Computed values

* rhombohedral cesium barium telluride Cs2Ba8Te9 [R-3m]: r2SCAN+rVV10 net magnetic moment μ 0.0 Bohr magnetons per atom
* Gd2MgPb2 [P4/mbm]: DFT (r2SCAN) mass per unit volume 8.88 g/cm³, decomposition energy (negative if stable) -13 meV atom⁻¹, cohesive energy (E_coh) 3.63 eV/atom, total DOS at the Fermi energy 0.27 per eV per atom